| Formula | Case | Theory | Remark | Result |
|---|---|---|---|---|
| deposition of CoSi2(s) from CoH(PF3)4(g) and 2/3 Si3H8(g), releasing 4 PF3(g) and 19/6 H2(g) | - | ωB97M(2) with measured sublimation enthalpies and rev-vdW-DF2's formation energy of the solid | the same calculation in ωB97M-V missed its lab check | enthalpy of reaction at 298 K 2.06 eV |
| Ge substituting for Ru in amorphous Ru80P20 | averaged over sites | PBEsol on r2SCAN geometries | not checked against measurements; a learned potential made the glass; sites were chosen for an easy hop of the host's atom | binding energy of the solute–V_Ru pair at neighbouring sites (positive = bound) 0.32 eV; jump barrier into an adjacent ruthenium vacancy 0.40 eV |
| a-Al2O3/a-In3GaZn2O8 stack | In atom (bonded to 4 O at 2.01 to 2.18 Å; 2.3 Å from the defect's centre; 1.1 Å into the amorphous In3GaZn2O8 from the interface) at an O vacancy (charge +2; 0.6 Å into the amorphous In3GaZn2O8 from the interface) in a stack | HSE06 | one small model of the interface; includes a wider rearrangement of the stack; atoms move off their sites | ground-state In partial charge from intrinsic atomic orbitals 1.24 e |
| β-Si3N4(0001) with surface densities of 6.0 nm⁻² for NH2 and 6.0 nm⁻² for NH | band of the bend of NH bonded to two Si (the lower in wavenumber of 2 such; one mode per cell) at the reacting site before the step N-H* + Ru(EtCp)(dmpd) → N-Ru(EtCp)* + Hdmpd (dmpd = 2,4-dimethylpentadienyl), supercell cross-section 1.5 nm² | r2SCAN+rVV10 | not checked against measurements; less sure, as it couples to atoms that were held | surface-normal component of the infrared intensity per cell 0.1 km/mol |
| α-cristobalite SiO2 (101) with silanol number αOH = 4.9 nm⁻² (single silanols) | O atom (in CoHO2; bonded to H and O) of the adsorbed product of the step O-Co(C5H5)* + H2O2 → O-Co(OOH)* + CpH (earlier: CoCp2 binds at O-H and loses Cp as CpH), at a coverage of 0.61/nm² | HSE06 ΔSCF on r2SCAN+rVV10 geometries | not checked against measurements; the product may have lower forms | O 1s core-level shift with respect to O bound to H and another O in gaseous H2O2 -2.29 eV |
| amorphous InGaO_x (In/Ga = 3/1) | O atom (bonded to 3 In and 1 Ga; 3.47 Å from the defect) at an O vacancy holding one H (charge -1; as H on metal; the missing O was bonded to 4 In; nearest metals In at 1.7 Å, In at 2.3 Å, In at 2.4 Å, In at 2.7 Å and In at 3.2 Å) | r2SCAN | such values missed their lab check; a learned potential made the glass; it may ionize in a larger cell; metals trap two of the electrons, and in HSE06 such forms are almost never as stable as charge +1 | ¹⁷O C_Q -2.02 MHz; η (EFG) 0.84 |
| Hf0.5Zr0.5O2 + 6.25 at.% Ba (cation basis), orthorhombic Pbca, antipolar, with 3.12% of O sites empty to balance the dopant charge | epitaxially strained to the (001) plane of the polar phase at +2% biaxial strain, in its own lowest-energy orientation, single Hf15Zr15Ba2O62 SQS | PBEsol | not checked against measurements | computed Eg (counting any defect levels) 3.8 eV |
| polar Pca2₁ phase of HfO2 with 6.25 cat.% La and compensating vacancies on 1.56% of O sites | epitaxially strained to the (001) plane of the polar phase at -2% biaxial strain, in its own lowest-energy orientation, single Hf30La2O63 SQS | PBEsol | not checked against measurements | minimum pseudocubic lattice parameter 4.943 Å; intermediate pseudocubic lattice constant 5.154 Å; longest cell edge in the pseudocubic setting 5.280 Å |